Simulation summary

1. short-circuited WSi2/o-Hf0.5Zr0.5O2/WSi2 heterostructure (polar Pca2_1 phase, Si-terminated electrodes, all layers (001)-oriented), 8 cation planes thick, ordered alloy, tetragonal WSi2 strained to fit the film, abrupt single-domain model, polarization counted from cubic fluorite, polarized from bottom to top, with one O moved from the film's outermost layer into the electrode at the top interface, one per 53 Å², neutral cell: PBEsol on r²SCAN+rVV10 geometries (remark: not checked against measurements; an unfinished lab check has two electrodes in the wrong order) energy change on moving that oxygen atom into the electrode 4.02 eV
2. zero-bias MIM junction of FE Hf0.5Zr0.5O2(001) (Pca2_1) with Pt(111) on both sides, 8 cation planes thick, ordered alloy, fcc Pt strained to fit the film, abrupt single-domain model, polarization counted from cubic fluorite, polarized from bottom to top, with one O moved from the film's outermost layer into the electrode at the bottom interface, one per 53 Å², neutral cell: r²SCAN+rVV10 (remark: not checked against measurements; the electrode is strained by up to 5.7%; an electrode reconstructed; an unfinished lab check has two electrodes in the wrong order) energy change on moving that oxygen atom into the electrode 3.04 eV
3. RhAl/Hf0.5Zr0.5O2/RhAl capacitor (polar Pca2_1 (001) film, (110) electrodes, short-circuited), 8 cation planes thick, ordered alloy, CsCl-type RhAl strained to fit the film, abrupt single-domain model, polarization counted from cubic fluorite, polarized from bottom to top, with one O moved from the film's outermost layer into the electrode at the bottom interface, one per 79 Å², neutral cell: PBEsol on r²SCAN+rVV10 geometries (remark: not checked against measurements; an electrode reconstructed; an unfinished lab check has two electrodes in the wrong order) energy change on moving that oxygen atom into the electrode 1.28 eV
4. a shorted capacitor of polar (Pca21) Hf0.5Zr0.5O2 (001) between W(110) electrodes, 8 cation planes thick, ordered alloy, bcc W strained to fit the film, abrupt single-domain model, polarization counted from cubic fluorite, polarized from bottom to top, with one O moved from the film's outermost layer into the electrode at the bottom interface, one per 79 Å², neutral cell: r²SCAN+rVV10 (remark: not checked against measurements; the moved atom left the layer that it was put in; an unfinished lab check has two electrodes in the wrong order) energy change on moving that oxygen atom into the electrode 3.65 eV
5. a shorted capacitor of polar (Pca21) Hf0.5Zr0.5O2 (001) between Ir(110) electrodes, 8 cation planes thick, ordered alloy, fcc Ir strained to fit the film, abrupt single-domain model, polarization counted from cubic fluorite, polarized from bottom to top, with one O moved from the film's outermost layer into the electrode at the top interface, one per 79 Å², neutral cell: r²SCAN+rVV10 (remark: not checked against measurements; an electrode reconstructed; the defect is spread over several sites; an unfinished lab check has two electrodes in the wrong order) energy change on moving that oxygen atom into the electrode 4.81 eV
6. short-circuited TiN(111)/Hf0.5Zr0.5O2(001)/TiN(111) capacitor with a polar Pca2_1 film and Ti-terminated electrodes, 8 cation planes thick, ordered alloy, rock-salt TiN strained to fit the film, abrupt single-domain model, polarization counted from cubic fluorite, polarized from bottom to top, with one O moved from the film's outermost layer into the electrode at the bottom interface, one per 79 Å², neutral cell: RPBE on r²SCAN+rVV10 geometries (remark: not checked against measurements; an electrode reconstructed; the vacancy moved or changed its form; the defect is spread over several sites; an unfinished lab check has two electrodes in the wrong order; the film became distorted at an interface) energy change on moving that oxygen atom into the electrode 0.43 eV
7. zero-bias MIM junction of FE Hf0.5Zr0.5O2(001) (Pca2_1) with Mo(110) on both sides, 8 cation planes thick, ordered alloy, bcc Mo strained to fit the film, abrupt single-domain model, polarization counted from cubic fluorite, polarized from bottom to top, with one O moved from the film's outermost layer into the electrode at the top interface, one per 79 Å², neutral cell: RPBE on r²SCAN+rVV10 geometries (remark: not checked against measurements; an unfinished lab check has two electrodes in the wrong order) energy change on moving that oxygen atom into the electrode 2.72 eV